* B2 MnPd in Pm-3m, no. 221, +2.4% (001) biaxial strain, out-of-plane dimension fixed: rev-vdW-DF2 (remark: not the ground state) DOS near EF (about ±0.2 eV) 0.566 states/eV per atom, DOS spin polarization near EF -51.18 %, largest atomic spin magnetic moment 3.950 μB; vs experiment: unstrained MnPd (CuAuI type, P4/mmm): ordered moment 4.4 μB (for Mn, 298 K, neutron diffraction)
* HfSnSe2Te2 in C2/m, no. 12, -1% isotropic strain within the (100) plane: mBEEF DOS near EF (about ±0.2 eV) 0.421 states/eV per atom
* ScZrIn in P63/mmc, no. 194: WC DOS near EF (about ±0.2 eV) 1.434 states/eV per atom
* Mo2SiGe in Pmmm, no. 47: vdW-DF-cx DOS near EF (about ±0.2 eV) 0.822 states/eV per atom, mean magnitude of the group velocity on the Fermi surface 5.163 10⁵ m/s
* CaLiBi in I4/mmm, on the lattice of CaMgBi: TPSS DOS near EF (about ±0.2 eV) 0.336 states/eV per atom
* PtNiSi4 in R-3m, no. 166: DFT (r2SCAN) DOS near EF (about ±0.2 eV) 0.299 states/eV per atom, direction-averaged Drude plasma frequency 5.349 eV, in-plane Drude plasma frequency 5.598 eV, Drude ħω_p (c-axis component) 4.812 eV, ρ × λ (directional average) 13.46 10⁻¹⁶ Ω m², ab-plane ρ × λ 11.95 10⁻¹⁶ Ω m²
* VRuCoSi3 in R3m, no. 160, under 6 GPa pressure: DFT (PBEsol) DOS near EF (about ±0.2 eV) 0.703 states/eV per atom
* LaCuGa2 in R-3m, on the lattice of LaAuGa2: DFT (LDA) DOS near EF (about ±0.2 eV) 0.501 states/eV per atom, mean magnitude of the group velocity on the Fermi surface 5.030 10⁵ m/s
* Ca3Si5 in P-62m, no. 189: DFT (LDA) DOS near EF (about ±0.2 eV) 0.417 states/eV per atom
* SrPdZn3 in I4mm, no. 107: DFT (PBEsol) DOS near EF (about ±0.2 eV) 0.445 states/eV per atom, G_Hill 15.65 GPa, Young's modulus (Voigt–Reuss–Hill average) 43.47 GPa, stiffness matrix element C11 85.68 GPa, stiffness matrix element C12 42.07 GPa, stiffness matrix element C13 65.17 GPa
* W5Cu in P4/mmm, no. 123: DFT (PBEsol) DOS near EF (about ±0.2 eV) 0.601 states/eV per atom, direction-averaged Drude plasma frequency 4.327 eV, in-plane Drude plasma frequency 4.170 eV, Drude ħω_p (c-axis component) 4.625 eV, ρ × λ (directional average) 12.19 10⁻¹⁶ Ω m², ab-plane ρ × λ 13.32 10⁻¹⁶ Ω m²
* Sr2CoCu in R3m, no. 160: DFT (r2SCAN) (remark: doubtful: the cell isn't fully relaxed) DOS near EF (about ±0.2 eV) 0.696 states/eV per atom, mean magnitude of the group velocity on the Fermi surface 3.022 10⁵ m/s, DOS spin polarization near EF -30.12 %, largest atomic spin magnetic moment 1.872 μB
* TiCr5 in C2/m, no. 12, -2.4% (010) biaxial strain, out-of-plane dimension fixed: r2SCAN+rVV10 DOS near EF (about ±0.2 eV) 0.593 states/eV per atom
* Zr4AuCu in Cmmm, no. 65: AM05 DOS near EF (about ±0.2 eV) 0.657 states/eV per atom
* Si2CGe in Fmm2, no. 42, -2.4% uniaxial strain parallel to [001]: DFT (PBEsol) DOS near EF (about ±0.2 eV) 0.058 states/eV per atom, total energy per atom referenced to zero strain 4.667 meV per atom, axial stress under uniaxial loading (tensile positive) -3.778 GPa
* Ta3PdZn2 in P4/mmm: hybrid DFT (HSE06) DOS near EF (about ±0.2 eV) 0.458 states/eV per atom, G_Hill 89.32 GPa, Young's modulus (Voigt–Reuss–Hill average) 229.7 GPa, stiffness matrix element C11 348.7 GPa, stiffness matrix element C12 83.56 GPa, stiffness matrix element C13 121.0 GPa
* Ti3TaAl4 in C2/m, no. 12: DFT (r2SCAN) DOS near EF (about ±0.2 eV) 0.646 states/eV per atom
* CrNi5 in Cmmm, no. 65: DFT (PBEsol) DOS near EF (about ±0.2 eV) 1.481 states/eV per atom, DOS spin polarization near EF 18.39 %, G_Hill 111.1 GPa, Young's modulus (Voigt–Reuss–Hill average) 287.7 GPa, largest atomic spin magnetic moment 1.169 μB, polycrystalline Poisson's ratio ν (Hill average) 0.294
* ZnAlB4 in P6/mmm, no. 191, using the MgAlB4 cell parameters: TM DOS near EF (about ±0.2 eV) 0.137 states/eV per atom
* Pt2B in Pnnm, no. 58: HISS DOS near EF (about ±0.2 eV) 0.170 states/eV per atom
* La2CoNiO6 in R-3, no. 148: optB88-vdW+SOC DOS near EF (about ±0.2 eV) 0.637 states/eV per atom, largest atomic spin magnetic moment 0.966 μB, largest orbital moment magnitude on any atom 0.074 μB
* yuanjiangite (AuSn): PBEsol+SOC DOS near EF (about ±0.2 eV) 0.336 states/eV per atom, mean magnitude of the group velocity on the Fermi surface 10.93 10⁵ m/s
* Ba2Ag2AsBi in P-6m2, no. 187: r2SCAN+SOC DOS near EF (about ±0.2 eV) 0.053 states/eV per atom
* Sr2Ru4Ge2AsP in Amm2, no. 38, +1% isotropic strain within the (100) plane: DFT (r2SCAN) DOS near EF (about ±0.2 eV) 0.426 states/eV per atom, total energy per atom referenced to zero strain 2.178 meV per atom, direction-averaged in-plane stress σip (positive for tension) 1.805 GPa